DFT results

wurtzite ZnO doped with 25% Sr on the cation sites (stress-free, one quasi-random Zn36Sr12O48 cell, lowest unconstrained path found for polarization reversal in 48 formula units) was studied in r2SCAN+rVV10 (remark: not checked against measurements), where its barrier height for polarization switching equals 37.7 meV per formula unit.
ZrO$_{2}$:Ce (Pca2₁, Ce on 9.38% of cation sites) (stress-free, one quasi-random Zr29Ce3O64 cell, uniform polarization reversal through the tetragonal structure) was studied in r2SCAN+rVV10 (remark: not checked against measurements), where its barrier height for polarization switching equals 27.1 meV per formula unit, its total energy change on polarization reversal with the dopant configuration frozen equals 2.7 meV per formula unit and its spontaneous polarisation along c, taken as half the switched charge equals 49.3 μC/cm².